Calculated properties

We ran LDA (VWN) on Zr5Au3 (P4/mmm) and found that its mean density of states in a window of roughly ±0.2 eV centred on EF is 0.753 states/eV per atom.
When Ti2V2C3N (R-3m) is calculated with r2SCAN+rVV10, the mean density of states in a window of roughly ±0.2 eV centred on EF is 0.438 states/eV per atom.
When Sr2ZrPt3Sb4 (P-4m2) (-2.4% equibiaxial strain in (001)) is calculated with r2SCAN+rVV10, the mean density of states in a window of roughly ±0.2 eV centred on EF is 0.442 states/eV per atom.
We ran WC on InBiS2 (R-3m) ((0001)-plane biaxial strain: +2.4%, cell clamped out of plane) and found that its mean density of states in a window of roughly ±0.2 eV centred on EF is 0.154 states/eV per atom, its Fermi velocity averaged over the Fermi surface is 10.48 10⁵ m/s, its E(ε) − E(0) is 11.01 meV atom⁻¹ and its average of the two in-plane principal stresses (tension taken as positive) is 2.682 GPa.
We ran LDA on ordered Ta0.2Nb0.8Mo (P4/mmm) (remark: doubtful) and found that its mean density of states in a window of roughly ±0.2 eV centred on EF is 0.675 states/eV per atom.
When CoSe2 (C2/m) is calculated with r2SCAN+SOC, the mean density of states in a window of roughly ±0.2 eV centred on EF is 0.304 states/eV per atom.
We ran PBEsol on Sc2SbSe (Pmmn) and found that its mean density of states in a window of roughly ±0.2 eV centred on EF is 0.499 states/eV per atom, its GH is 46.54 GPa, its modulus of elasticity (Hill average) is 116.3 GPa, its polycrystalline Poisson's ratio ν (Hill average) is 0.250, its longitudinal wave speed cL in a polycrystal is 5.101 km s⁻¹ and its transverse elastic wave velocity in the polycrystal is 2.946 km s⁻¹.
When DyIBr (P21/m) is calculated with TM, the mean density of states in a window of roughly ±0.2 eV centred on EF is 2.317 states/eV per atom, the spin polarization ratio near the Fermi energy is -82.04 % and the largest local spin magnetic moment μ_spin is 4.082 Bohr magnetons.
We ran r2SCAN+rVV10 on La2Ag3Ni (Pmm2) and found that its mean density of states in a window of roughly ±0.2 eV centred on EF is 0.746 states/eV per atom.
We ran LDA on ordered Mg0.25Hg0.75Se0.5Te0.5 (Cmmm) and found that its mean density of states in a window of roughly ±0.2 eV centred on EF is 0.389 states/eV per atom.
We ran r2SCAN+SOC on Au5Al3 (Cmmm) (in the Pt5Al3 lattice) and found that its mean density of states in a window of roughly ±0.2 eV centred on EF is 0.238 states/eV per atom.
We ran PBEsol on V4Mo3Co (P4/mmm) and found that its mean density of states in a window of roughly ±0.2 eV centred on EF is 0.929 states/eV per atom, its spin polarization ratio near the Fermi energy is 16.50 % and its largest local spin magnetic moment μ_spin is 0.851 Bohr magnetons.
We ran HSE12 on InB3NP3 (Pm) and found that its mean density of states in a window of roughly ±0.2 eV centred on EF is 0.111 states/eV per atom.
We ran r2SCAN+rVV10 on InB2N2Sb (P3m1) and found that its mean density of states in a window of roughly ±0.2 eV centred on EF is 0.141 states/eV per atom.
We ran LDA (VWN) on ScIr2Hf (Fm-3m) and found that its mean density of states in a window of roughly ±0.2 eV centred on EF is 0.780 states/eV per atom and its Fermi velocity averaged over the Fermi surface is 4.850 10⁵ m/s.
We ran WC on Nb8Tl (I4/mmm) and found that its mean density of states in a window of roughly ±0.2 eV centred on EF is 1.069 states/eV per atom.
We ran v2-sregTM on Ir7Ni2 (P-31m) (in the Co7Ni2 lattice) and found that its mean density of states in a window of roughly ±0.2 eV centred on EF is 0.828 states/eV per atom.
We ran HSE06 on Ca2PdAu3Ga2 (P3m1) and found that its mean density of states in a window of roughly ±0.2 eV centred on EF is 0.402 states/eV per atom.
We ran HSE06 on HfZr2N2 (Immm) and found that its mean density of states in a window of roughly ±0.2 eV centred on EF is 0.317 states/eV per atom, its GH is 124.0 GPa, its modulus of elasticity (Hill average) is 309.7 GPa, its polycrystalline Poisson's ratio ν (Hill average) is 0.249, its longitudinal wave speed cL in a polycrystal is 6.407 km s⁻¹ and its transverse elastic wave velocity in the polycrystal is 3.705 km s⁻¹.
We ran WC on ZrHfCu (P4/nmm) and found that its mean density of states in a window of roughly ±0.2 eV centred on EF is 0.598 states/eV per atom.
We ran HSE06 on CuAuSn (I4/mmm) (under uniaxial strain of +3.6% in the [100] direction) and found that its mean density of states in a window of roughly ±0.2 eV centred on EF is 0.251 states/eV per atom, its E(ε) − E(0) is 6.856 meV atom⁻¹ and its axial stress under uniaxial loading (tensile positive) is 3.230 GPa.
When Cu2In2SnSb (R3m) is calculated with TM (remark: doubtful), the mean density of states in a window of roughly ±0.2 eV centred on EF is 0.322 states/eV per atom.
We ran MVS on Pd2Au3AgIn3 (P-62m) (remark: doubtful) and found that its mean density of states in a window of roughly ±0.2 eV centred on EF is 0.299 states/eV per atom.
We ran rMS-RPBEl on NbIr2Al3 (P4/mmm) and found that its mean density of states in a window of roughly ±0.2 eV centred on EF is 0.227 states/eV per atom.
When LiMgPtPb (F-43m) is calculated with PBEsol, the mean density of states in a window of roughly ±0.2 eV centred on EF is 0.265 states/eV per atom, the Fermi velocity averaged over the Fermi surface is 9.633 10⁵ m/s, the GH is 30.87 GPa, the modulus of elasticity (Hill average) is 82.21 GPa, the elastic stiffness coefficient c11 is 99.62 GPa and the elastic stiffness coefficient c12 is 72.28 GPa.
We ran PBEsol+SOC on PuCoC2 (Amm2) and found that its mean density of states in a window of roughly ±0.2 eV centred on EF is 1.415 states/eV per atom, its largest local spin magnetic moment μ_spin is 4.288 Bohr magnetons and its largest orbital moment magnitude on any atom is 2.513 Bohr magnetons.
We ran PBEsol on Co2Pt2Cu3 (C2/m) (-0.75% equibiaxial strain in (001)) and found that its mean density of states in a window of roughly ±0.2 eV centred on EF is 0.991 states/eV per atom, its spin polarization ratio near the Fermi energy is -59.86 %, its largest local spin magnetic moment μ_spin is 1.680 Bohr magnetons, its E(ε) − E(0) is 1.408 meV atom⁻¹ and its average of the two in-plane principal stresses (tension taken as positive) is -2.412 GPa.
We ran r2SCAN+rVV10 on Mn4CuC2As (P-6m2) (in the Mn4AuC2As lattice) and found that its mean density of states in a window of roughly ±0.2 eV centred on EF is 0.424 states/eV per atom, its spin polarization ratio near the Fermi energy is -14.35 % and its largest local spin magnetic moment μ_spin is 2.726 Bohr magnetons.
When SmPt2Zn2 (P4/mmm) ((110)-plane biaxial strain: +1.6%, cell clamped out of plane) is calculated with PBEsol (remark: doubtful), the mean density of states in a window of roughly ±0.2 eV centred on EF is 2.413 states/eV per atom.
When ordered MnGe0.5Sn0.5 (P4/mmm) is calculated with HSE06 (remark: not the ground state), the mean density of states in a window of roughly ±0.2 eV centred on EF is 0.484 states/eV per atom, the spin polarization ratio near the Fermi energy is -19.94 % and the largest local spin magnetic moment μ_spin is 3.458 Bohr magnetons.
When VMo4Sn (Cmmm) (at 1.5 GPa) is calculated with optB88-vdW, the mean density of states in a window of roughly ±0.2 eV centred on EF is 1.010 states/eV per atom.
When NbW7 (P4/mmm) (under 12 GPa) is calculated with HSE06, the mean density of states in a window of roughly ±0.2 eV centred on EF is 0.316 states/eV per atom.